crystal	system	functional	remark	reaction barrier measured from the adsorbed reactant [eV]
reaction Ru(CF3C(O)CC(CF3)O)(hfac)(CO)2* → Ru(hfac)(CO)2* + CF3C(O)CC(CF3)O* on Ru(0001)	hfac: hexafluoroacetylacetonate	RPBE//rev-vdW-DF2	close to its periodic image, so may depend on the cell's size	0.72